First-principles data

CeLi2Br6 (P-31m)
functional: r²SCAN+rVV10
gap slope with pressure: -1.3 meV/GPa
calculated gap slope with log volume: 0.02 eV
calculated least direct gap slope with log volume: -0.01 eV
hydrostatic bulk modulus: 15.4 GPa

PbSe (I4/mmm)
functional: r²SCAN+rVV10
gap slope with pressure: -157 meV/GPa
calculated gap slope with log volume: 4.13 eV
calculated least direct gap slope with log volume: 3.84 eV
hydrostatic bulk modulus: 26.2 GPa
expt.: PbSe (Fm-3m): pressure slope of the gap -86 meV/GPa (300 K, direct gap); PbSe (cubic, Fm-3m): bulk modulus 47.7 GPa (from single-crystal elastic constants)

Ba3Sr5Ti8O24 (P4/mmm)
functional: r2SCAN
gap slope with pressure: 12.6 meV/GPa
calculated gap slope with log volume: -2.35 eV
hydrostatic bulk modulus: 186 GPa

Mo2VSe2S4 (P3m1)
functional: r²SCAN+rVV10
gap slope with pressure: -78.5 meV/GPa
calculated gap slope with log volume: 2.70 eV
calculated least direct gap slope with log volume: -0.89 eV
log moment slope with log volume: 0.38
hydrostatic bulk modulus: 34.4 GPa